ordered Hf0.75Zr0.25N in Cmmm, +1.5% uniaxial strain parallel to [001] by PET-OMat-S (machine-learned potential) => energy relative to the unstrained structure 2.463 meV per atom, uniaxial stress (tension positive) 4.457 GPa
sylvanite AuAgTe4, (100)-plane biaxial strain: -3% by PBEsol (remark: doubtful) => energy relative to the unstrained structure 10.54 meV per atom
L12 LiAl3, applied [001]–[110] shear of +6.75% by CHGNet 0.3.0 (machine-learned potential) => energy relative to the unstrained structure 5.451 meV per atom, τ_shear 1.471 GPa
PdNiGe2 in P2_1/m, -0.75% uniaxial strain parallel to [010] by PBEsol (remark: doubtful) => energy relative to the unstrained structure 0.307 meV per atom
CuTlSe2 in I-42d, (001)-plane biaxial strain: +1.5% by PBEsol => energy relative to the unstrained structure 1.773 meV per atom, mean in-plane normal stress in the tension-positive convention 0.782 GPa
CuAu-I Ga0.5Al0.5As, (001)-plane biaxial strain: +2% by PBE => energy relative to the unstrained structure 5.886 meV per atom, mean in-plane normal stress in the tension-positive convention 1.991 GPa
W6Mo in Fmmm, +1.5% uniaxial strain parallel to [010] by GFN1-xTB (tight binding) => energy relative to the unstrained structure 3.431 meV per atom, uniaxial stress (tension positive) 4.540 GPa
Nb3Mo5N8 in Cm, +0.8% uniaxial strain parallel to [100] by PET-MAD-S 1.6 (machine-learned potential) => energy relative to the unstrained structure -2.620 meV per atom, uniaxial stress (tension positive) -1.449 GPa
Pb3CdS4 in Pmmm, (001)-plane biaxial strain: -1% by PBE => energy relative to the unstrained structure 1.790 meV per atom, mean in-plane normal stress in the tension-positive convention -1.045 GPa
Ti4C3N in R-3m, -2.25% biaxial strain in the (0001) plane, other dimensions held by MACE-MPA-0 (machine-learned potential) => energy relative to the unstrained structure 23.19 meV per atom, mean in-plane normal stress in the tension-positive convention -17.29 GPa
TiO2 (titanium dioxide) in P3_121, +1% uniaxial strain parallel to [0001] by PBE => energy relative to the unstrained structure 0.268 meV per atom, uniaxial stress (tension positive) 0.462 GPa
half-Heusler ZrCoBi, -1% uniaxial strain parallel to [001] by MACE-MPA-0 (machine-learned potential) => energy relative to the unstrained structure 1.391 meV per atom, uniaxial stress (tension positive) -2.252 GPa